Calculated properties

formula; space group; system; functional; average volume per atom [Å^3/atom]
cubic antiperovskite Sr3SnO; -; -; TPSS; 27.6
Y5CoHg4; P4/mmm, tetragonal; at a pressure of 0.5 GPa; DFT-r2SCAN; 24.1
Pt5Sn2; P4/mmm, tetragonal; +1% [110] uniaxial strain; SG4; 17.3
NaLiBeGeSe4; I-4, tetragonal; +1% [001] uniaxial strain; DFT-HSE06; 23.2
Ba2CoCrO5; Ima2, orthorhombic; -; PBE+U; 16.2
CrPt12Zn3; P4/mmm, tetragonal; ε_biax = -1% in the (001) plane; PET-OMat-S (machine-learned potential); 14.9
NaLa2TaO6; P21/c; -; DFT-PBEsol; 13.7
Cs4Ag2PBi; Amm2; -; r2SCAN+rVV10; 38.6
alpha-USrO4; -; -; optB88-vdW; 13.9
Hf4Mo3; C2/m, monoclinic; -; DFT-r2SCAN; 18.8
Cu2SiTe3; Cm, monoclinic; -; SevenNet-0 (machine-learned potential); 26.7
ScTiTa2O8; P2; -; DFT-PBEsol; 11.3